1. amorphous multicomponent oxide with In, Ga and Zn cations in a mole ratio of 1:1:2, In atom (neighbours O at 2.10, 2.11, 2.12, 2.39 and 2.48 Å; nearest metal Ga at 2.92 Å; 2.01 Å from the defect) at an O vacancy with one H 4.0 Å away (charge 0; as H on metal; the missing O was bonded to 2 In and 2 Zn; the metals nearest to the vacant site are Ga at 1.8 Å, In at 2.0 Å, Zn at 2.1 Å, Zn at 2.8 Å and Zn at 3.3 Å): HSE06 on r2SCAN geometries (remark: not checked against measurements; a learned potential made the glass; this method's Ga and In couplings were 30 to 70% too small in two measured radicals; the isotropic part lacks core polarization; this form is never the stable one in HSE06) isotropic ¹¹⁵In hyperfine coupling 739 MHz, principal ¹¹⁵In hyperfine value (smallest in size) 705 MHz, principal ¹¹⁵In hyperfine value (middle in size) 709 MHz, principal ¹¹⁵In hyperfine value (largest in size) 804 MHz
2. amorphous multicomponent oxide with In, Ga and Zn cations in a mole ratio of 4:1:1, In atom (neighbours O at 2.07, 2.11, 2.12 and 2.29 Å; H at 2.40 Å; nearest metal Zn at 2.90 Å; 1.94 Å from the defect) at an O vacancy with one H 3.5 Å away (charge 0; as H on metal; the missing O was bonded to 2 In, 1 Ga and 1 Zn; the metals nearest to the vacant site are Zn at 1.9 Å, In at 1.9 Å, Zn at 2.7 Å, In at 2.7 Å and In at 3.5 Å): LAK on r2SCAN geometries (remark: not checked against measurements; a learned potential made the glass; it may ionize in a larger cell; the isotropic part lacks core polarization; this form is never the stable one in HSE06) isotropic ¹¹⁵In hyperfine coupling 1493 MHz, principal ¹¹⁵In hyperfine value (smallest in size) 1434 MHz, principal ¹¹⁵In hyperfine value (middle in size) 1437 MHz, principal ¹¹⁵In hyperfine value (largest in size) 1608 MHz
3. non-crystalline InGaZnO<sub>4</sub>, In atom (neighbours O at 2.09, 2.15, 2.17, 2.17 and 2.20 Å; nearest metal Ga at 2.93 Å; 2.76 Å from the defect) at an O vacancy with one H 2.5 Å away (charge 0; as H on metal; the missing O was bonded to 2 In and 2 Zn; the metals nearest to the vacant site are In at 2.3 Å, Zn at 2.4 Å, Zn at 2.4 Å, In at 2.8 Å and Zn at 2.9 Å): DFT (r2SCAN) (remark: not checked against measurements; a learned potential made the glass; it may ionize in a larger cell; this method's Ga and In couplings were 30 to 70% too small in two measured radicals; the isotropic part lacks core polarization; this form is never the stable one in HSE06) isotropic ¹¹⁵In hyperfine coupling 234 MHz, principal ¹¹⁵In hyperfine value (smallest in size) 232 MHz, principal ¹¹⁵In hyperfine value (middle in size) 232 MHz, principal ¹¹⁵In hyperfine value (largest in size) 239 MHz